With HSE, we obtain for substitutional Al on an Ga site with added H near the amorphous Al2O3/amorphous InGaZnO4 interface (0.4 Å into the amorphous InGaZnO4 from interface 1) (remark: one site in one model; shallow levels aren't counted) a stable charge state across the a-InGaZnO4 band gap of 1 e.
With LC-ωPBE-D3(BJ)/SMD//B3LYP-D4, we obtain for the aqueous cleavage of the Si-N bond of Si(NH2)3-N(CH3)SiH3 (a cluster model of SiCN) by OH⁻ (3 further explicit waters, etchant at 1 mol/L, associative path) (remark: this method missed its lab check; ωB97M-V's Si-N barriers are far below those from measured etch rates) a ΔG‡ at 25 °C (maximum rise in G from the reactants or any prior minimum) of 70.7 kJ/mol and a log10 of the Eyring rate constant per bond (s⁻¹) at 25 °C and 1 M etchant of 0.4.